Simulation summary

## GeSi5 (#187), Ga replacing Si (site 2 of 5), 1 of 40 replaced
mBEEF results
remark: doubtful: the moment doesn't fit the electron count, so bands are partly filled on this k-mesh
net μ_spin per cell: 0.556 μB
largest local magnetic moment (spin contribution): 0.065 μB

## ordered Sn0.5Ge0.5O2 (#65), B replacing Ge, 1 of 8 replaced
LDA results
remark: doubtful
net μ_spin per cell: 0.000 μB
largest local magnetic moment (spin contribution): 0.000 μB

## Sc3VO7 (#20), Mo replacing vanadium, 1 of 4 replaced
r²SCAN results
net μ_spin per cell: 1 μB
largest local magnetic moment (spin contribution): 0.435 μB

## ordered W0.5Mo0.5S0.5Se1.5 (#187), Sb replacing Mo, 1 of 6 replaced
r²SCAN+rVV10 results
remark: doubtful
net μ_spin per cell: 0.360 μB
largest local magnetic moment (spin contribution): 0.147 μB